{"compound": "PtCoGeSi", "space_group": "#6", "system": "at the lattice parameters of PtPdGeSi", "method": "r2SCAN meta-GGA", "calculated energy gap [eV]": 0.00}
{"compound": "Rb2MnBr4", "space_group": "#139", "method": "DFT-LDA", "remark": "not the ground state", "calculated energy gap [eV]": 0.00}